Simulation summary

* a-Se0.39Ge0.35Sb0.26: r²SCAN+rVV10 (remark: a learned potential made the glass; its conductivities tend to be high) Cahill-Pohl minimum thermal conductivity at 300 K 0.35 W/(m K), Cahill-Pohl minimum thermal conductivity at high temperature 0.36 W/(m K), longitudinal speed of sound 2.81 km/s, transverse speed of sound 1.58 km/s
* amorphous hafnium zirconium lanthanum magnesium oxynitride (Hf0.38Zr0.29La0.21Mg0.12O0.888N0.592): r²SCAN+rVV10 (remark: a learned potential made the glass) Cahill-Pohl minimum thermal conductivity at 300 K 0.87 W/(m K), Cahill-Pohl minimum thermal conductivity at high temperature 0.96 W/(m K), longitudinal speed of sound 4.86 km/s, transverse speed of sound 2.58 km/s
* amorphous Ta52Ti48 oxide: r²SCAN+rVV10 (remark: a learned potential made the glass) Cahill-Pohl minimum thermal conductivity at 300 K 0.90 W/(m K), Cahill-Pohl minimum thermal conductivity at high temperature 1.0 W/(m K), longitudinal speed of sound 4.69 km/s, transverse speed of sound 2.54 km/s
* a-ZrGeTeOx (Zr:Ge:Te = 90:5:5): r²SCAN+rVV10 (remark: a learned potential made the glass) Cahill-Pohl minimum thermal conductivity at 300 K 1.1 W/(m K), Cahill-Pohl minimum thermal conductivity at high temperature 1.2 W/(m K), longitudinal speed of sound 5.89 km/s, transverse speed of sound 3.05 km/s